Simulation summary

## ReZr$_{8}$ (space group No. 148), (22-43) facet
r²SCAN results
work function: 3.3 eV

## SnAuHf (space group No. 216)
r²SCAN results
E$_{form}$: -0.3 eV atom⁻¹

## NdAsSe (space group Pnma)
r²SCAN results
clamped-ion dielectric permittivity ε(∞): 13.60

## Li4MoO5 (space group C2/c)
r2SCAN+U results
E$_{form}$: -2.2 eV atom⁻¹

## Au$_{2}$Na$_{2}$K (space group No. 136)
r²SCAN results
ρ$_{ph}$(300 K) along the best-conducting direction (r2SCAN): 9.74 micro-ohm cm
resistivity anisotropy ρ$_{max}$/ρ$_{min}$ (r2SCAN): 4.55
ρ$_{ph}$(77 K) from Ziman's formula with r2SCAN: 4.66 micro-ohm cm
phonon-limited temperature coefficient of resistivity α (r2SCAN, 300 K): 0.339 % per K
Drude relaxation time at room temperature (r2SCAN): 19.4 fs
Drude plasma frequency calculated with r2SCAN: 3.52 eV

## AgGa2AsS2 (space group P-4m2)
r²SCAN results
volume per atom: 22 Å^3/atom

## In2Ge2O7 (space group Fd-3m), temperature: 300
Boltzmann equation in r2SCAN results
mean κ$_{lat}$ at room temperature obtained by solving the phonon Boltzmann equation with r2SCAN force constants: 2.60 W m⁻¹ K⁻¹
lattice thermal conductivity along the least conductive direction at room temperature (r2SCAN): 2.60 W m⁻¹ K⁻¹
κ$_{L}$,max/κ$_{L}$,min at room temperature (r2SCAN, BTE): 1.00
r2SCAN Boltzmann-equation mean phonon linewidth relative to frequency at room temperature: 5.48 %
r2SCAN BTE coherent share of κ$_{lat}$ at room temperature: 34.93 %

## SnZnRu$_{4}$Ta$_{2}$ (space group No. 141), (101) facet
r²SCAN results
specific surface energy: 2.7 J m⁻²